Calculated properties

[DD-RSH-CAM] wurtzite AlN (space group P63mc), Bi on Al's site: closest bismuth–nitrogen distance, charge state -4 = 2.33 Å, magnitude of the Bi displacement from its lattice site for defect charge -4 = 0.48 Å
[r²SCAN] InAl7N8 (space group Cm), Bi on Al's site, an ordered alloy, on the 2a site with 4 N neighbours at a mean 1.91 Å: closest bismuth–nitrogen distance, charge state -1 = 2.28 Å, magnitude of the Bi displacement from its lattice site for defect charge -1 = 0.17 Å